Simulation summary

| compound | symmetry | system | method | remark | result |
|---|---|---|---|---|---|
| α-Al2O3 | R-3c | Ga on Al's site next to N on O's site, in its lowest form at each charge | r²SCAN | the spin is unsure; not checked against measurements | lowest principal value of the elastic dipole (positive if it expands the crystal) (charge +1, Fermi level at the valence band top) 4.0 eV; middle principal value of the elastic dipole (positive if it expands the crystal) (charge +1, Fermi level at the valence band top) 12.0 eV; highest principal value of the elastic dipole (positive if it expands the crystal) (charge +1, Fermi level at the valence band top) 15.1 eV |
| baddeleyite (zirconia) | - | defect pair of scandium on the zirconium site and scandium on the zirconium site (Sc_Zr–Sc_Zr), ground-state configuration in each charge state | HSE | not checked against measurements | lowest principal value of the elastic dipole (positive if it expands the crystal) (charge 0) -5.3 eV; middle principal value of the elastic dipole (positive if it expands the crystal) (charge 0) -1.9 eV; highest principal value of the elastic dipole (positive if it expands the crystal) (charge 0) 3.3 eV |
| 4H-SiC | P63mc | As on Si's site next to a vacancy of Si, in its lowest form at each charge | r²SCAN | not checked against measurements | lowest principal value of the elastic dipole (positive if it expands the crystal) (charge -2, Fermi level at the valence band top) 2.4 eV; middle principal value of the elastic dipole (positive if it expands the crystal) (charge -2, Fermi level at the valence band top) 7.5 eV; highest principal value of the elastic dipole (positive if it expands the crystal) (charge -2, Fermi level at the valence band top) 14.7 eV |
| monoclinic hafnium oxide | #14 | defect pair of niobium on the hafnium site and tin on the hafnium site (Nb_Hf–Sn_Hf), ground-state configuration in each charge state | DD-r2SCAN | the supercell may bias an open shell's anisotropy; not checked against measurements | lowest principal value of the elastic dipole (positive if it expands the crystal) (charge -2, Fermi level at the valence band top) 13.2 eV; middle principal value of the elastic dipole (positive if it expands the crystal) (charge -2, Fermi level at the valence band top) 15.4 eV; highest principal value of the elastic dipole (positive if it expands the crystal) (charge -2, Fermi level at the valence band top) 25.7 eV |